Computed values

h-boron nitride, vacancy-boron pair (V_N–B_N), at the measured lattice, charge 0, spin 1/2, about Cs symmetry, nucleus: B with 2 N at 1.43 to 1.46 Å, 3.56 Å from the atom with the most spin
functional: r²SCAN on HSE06 geometries
remark: in a test radical the isotropic part was over 25% off the all-electron value
isotropic hyperfine parameter a for ¹¹B: -6.78 MHz
axial part b of the boron-11 hyperfine tensor (where A∥ = a + 2b): 1.23 MHz